Within r²SCAN + SOC, In2MnCsBr5 (space group I4/mcm, No. 140) is found to have a m_orb(Mn) for M ∥ c of 0.012 μ_B and an orbital contribution to the Mn magnetic moment with spins oriented along the a axis of 0.016 μ_B.
CoFeZr2 (space group P4/mmm, No. 123) was studied in r²SCAN + SOC, where its m_orb(Zr) for M ∥ c equals -0.016 μ_B, its m_orb(Fe) for M ∥ c equals 0.029 μ_B, its orbital contribution to the Zr magnetic moment with spins oriented along the a axis equals -0.017 μ_B and its orbital contribution to the Fe magnetic moment with spins oriented along the a axis equals 0.033 μ_B.
Cs4MnAs2S8 (space group P-1) was studied in r²SCAN + SOC, where its Mn orbital moment for magnetization along [1 0.62 0.19] equals 0.005 μ_B and its Mn orbital moment for magnetization along [0.43 −0.37 1] equals 0.005 μ_B.
Within r²SCAN + SOC, NiCoTiGe (space group I-4m2, No. 119) is found to have a m_orb(Ti) for M ∥ c of -0.012 μ_B and an orbital contribution to the Co magnetic moment with spins oriented along the a axis of 0.035 μ_B.
Ti2MnTe4 (space group C2/m, No. 12) was studied in r²SCAN + SOC, where its Mn orbital moment for magnetization along the b axis equals 0.034 μ_B, its Mn orbital moment for magnetization along [0.36 0 1] equals 0.028 μ_B and its Ti orbital moment for magnetization along [0.36 0 1] equals -0.003 μ_B.
Within r²SCAN + SOC, La2CoNi3 (space group R-3m) is found to have a m_orb(La) for M ∥ c of 0.000 μ_B, a m_orb(Ni) for M ∥ c of 0.012 μ_B, a m_orb(Co) for M ∥ c of 0.064 μ_B, an orbital moment μL of La with magnetisation parallel to [120] of -0.006 μ_B, an orbital moment μL of Ni with magnetisation parallel to [120] of 0.015 μ_B and an orbital moment μL of Co with magnetisation parallel to [120] of 0.068 μ_B.
Within r²SCAN + SOC, MnRhIrGa (space group F-43m) is found to have an orbital moment μL of Mn with magnetisation parallel to [1 −1 1] of 0.042 μ_B and an orbital moment μL of Mn with magnetisation parallel to [110] of 0.045 μ_B.
SnMnBa2O6 (space group Fm-3m, No. 225) was studied in r²SCAN + SOC, where its m_orb(Mn) for M ∥ c equals -0.018 μ_B and its orbital contribution to the Mn magnetic moment with spins oriented along the a axis equals -0.018 μ_B.
Within r²SCAN + SOC, Mn4ZrYGe4 (space group P4/mmm, No. 123) is found to have a m_orb(Mn) for M ∥ c of 0.011 μ_B and an orbital contribution to the Mn magnetic moment with spins oriented along the a axis of 0.018 μ_B.
AlVNb (space group Imma, No. 74) was studied in r²SCAN + SOC, where its orbital contribution to the V magnetic moment with spins oriented along the a axis equals -0.027 μ_B.
GaRhFeHf (space group F-43m, No. 216) was studied in r²SCAN + SOC, where its orbital moment μL of Fe with magnetisation parallel to [1 −1 1] equals 0.004 μ_B and its orbital moment μL of Fe with magnetisation parallel to [110] equals 0.007 μ_B.
Within r²SCAN + SOC, ThMnSe3 (space group Cmcm, No. 63) is found to have a Mn orbital moment for magnetization along [0.92 1 0] of 0.012 μ_B and a Mn orbital moment for magnetization along [1 −0.09 0] of 0.012 μ_B.
Within r²SCAN + SOC, SnMnAgS4 (space group Imma, No. 74) is found to have a m_orb(Mn) for M ∥ c of -0.005 μ_B and an orbital contribution to the Mn magnetic moment with spins oriented along the a axis of 0.003 μ_B.
Within r²SCAN + SOC, FeYSb2 (space group P4/nmm, No. 129) is found to have a m_orb(Fe) for M ∥ c of 0.092 μ_B and an orbital contribution to the Fe magnetic moment with spins oriented along the a axis of 0.122 μ_B.
Within r²SCAN + SOC, Cr2P2O7 (space group C2/m) is found to have a Cr orbital moment for magnetization along [−0.79 0 1] of -0.034 μ_B and a Cr orbital moment for magnetization along [0.59 0 1] of -0.011 μ_B.
MnCo2CuN (space group P4/mmm) was studied in r²SCAN + SOC, where its m_orb(Mn) for M ∥ c equals 0.011 μ_B, its m_orb(Co) for M ∥ c equals 0.040 μ_B and its orbital contribution to the Mn magnetic moment with spins oriented along the a axis equals 0.012 μ_B.
TiTaPd6 (space group P4/mmm) was studied in r²SCAN + SOC, where its orbital contribution to the Ti magnetic moment with spins oriented along the a axis equals 0.006 μ_B.
Within r²SCAN + SOC, Al3MnHf3Si2 (space group P-62m, No. 189) is found to have an orbital moment μL of Hf with magnetisation parallel to [210] of 0.005 μ_B, an orbital moment μL of Mn with magnetisation parallel to [210] of 0.019 μ_B, a m_orb(Hf) for M ∥ c of -0.019 μ_B and a m_orb(Mn) for M ∥ c of 0.023 μ_B.
Ni9Sc2La (space group R-3m, No. 166) was studied in r²SCAN + SOC, where its m_orb(La) for M ∥ c equals -0.005 μ_B and its orbital contribution to the La magnetic moment with spins oriented along the a axis equals -0.004 μ_B.
Al4MnCa (space group Pmma, No. 51) was studied in r²SCAN + SOC, where its Mn orbital moment for magnetization along the b axis equals 0.021 μ_B and its orbital contribution to the Mn magnetic moment with spins oriented along the a axis equals 0.020 μ_B.
Within r²SCAN + SOC, CrMo5 (space group Cmmm, No. 65) is found to have a Cr orbital moment for magnetization along the b axis of -0.004 μ_B and a m_orb(Cr) for M ∥ c of -0.002 μ_B.
Within r²SCAN + SOC, FeMnGe (space group Pnma, No. 62) is found to have a m_orb(Mn) for M ∥ c of 0.020 μ_B, a m_orb(Fe) for M ∥ c of 0.062 μ_B, an orbital contribution to the Mn magnetic moment with spins oriented along the a axis of 0.021 μ_B and an orbital contribution to the Fe magnetic moment with spins oriented along the a axis of 0.052 μ_B.
Within r²SCAN + SOC, ZnCo2CrC (space group P4/mmm, No. 123) is found to have an orbital contribution to the Zn magnetic moment with spins oriented along the a axis of -0.002 μ_B.
Co5Fe (space group Cmmm, No. 65) was studied in r²SCAN + SOC, where its orbital contribution to the Fe magnetic moment with spins oriented along the a axis equals 0.051 μ_B and its m_orb(Fe) for M ∥ c equals 0.051 μ_B.
ZnAuMn (space group I4mm, No. 107) was studied in r²SCAN + SOC, where its m_orb(Mn) for M ∥ c equals 0.003 μ_B and its Mn orbital moment for magnetization along the b axis equals 0.009 μ_B.
Within r²SCAN + SOC, Al2PdCo (space group P4/mmm, No. 123) is found to have a m_orb(Co) for M ∥ c of 0.043 μ_B, a m_orb(Al) for M ∥ c of -0.002 μ_B and an orbital contribution to the Al magnetic moment with spins oriented along the a axis of -0.002 μ_B.
Ga2FeZr6 (space group P-62m, No. 189) was studied in r²SCAN + SOC, where its orbital moment μL of Fe with magnetisation parallel to [120] equals 0.031 μ_B and its m_orb(Fe) for M ∥ c equals 0.034 μ_B.
Fe9Nb2Y (space group R-3m, No. 166) was studied in r²SCAN + SOC, where its m_orb(Y) for M ∥ c equals -0.005 μ_B and its orbital contribution to the Y magnetic moment with spins oriented along the a axis equals -0.004 μ_B.
Within r²SCAN + SOC, FeAs (space group P63/mmc) is found to have a m_orb(As) for M ∥ c of 0.002 μ_B and an orbital moment μL of As with magnetisation parallel to [120] of 0.002 μ_B.
Al2CuFe (space group P4/mmm, No. 123) was studied in r²SCAN + SOC, where its m_orb(Fe) for M ∥ c equals 0.032 μ_B and its orbital contribution to the Fe magnetic moment with spins oriented along the a axis equals 0.035 μ_B.
Ga2Cu4MnMg (space group P4/mmm, No. 123) was studied in r²SCAN + SOC, where its m_orb(Mn) for M ∥ c equals 0.008 μ_B and its orbital contribution to the Mn magnetic moment with spins oriented along the a axis equals 0.008 μ_B.
SnRh4Fe3 (space group P4/mmm, No. 123) was studied in r²SCAN + SOC, where its m_orb(Rh) for M ∥ c equals 0.015 μ_B and its Rh orbital moment for magnetization along the b axis equals 0.013 μ_B.